Calculations on ZnGaGeN3 (C222_1) (temperature: 300) with DFT-r2SCAN yield a lattice thermal conductivity in its best direction at 300 K by the Boltzmann equation in r2SCAN of 78.05 W/(m K), a mean lattice thermal conductivity with one isotope of each element at 300 K by the Boltzmann equation in r2SCAN of 80.29 W/(m K), a share of the heat-carrying phonons' scattering that is by four-phonon collisions at 300 K by the Boltzmann equation in r2SCAN of 3.1 %, a free path beyond which half of the heat is carried at 300 K by the Boltzmann equation in r2SCAN of 367.7 nm, a lattice thermal conductivity along a at 300 K by the Boltzmann equation in r2SCAN of 69.07 W/(m K) and a lattice thermal conductivity along b at 300 K by the Boltzmann equation in r2SCAN of 71.70 W/(m K).
With DFT-r2SCAN, we obtain for Ca2In (Pnma) a density of 3.36 g/cm³, an energy above competing phases of -2 meV/atom, a cohesive energy of 2.66 eV/atom and a states at Fermi level of 0.65 per eV per atom.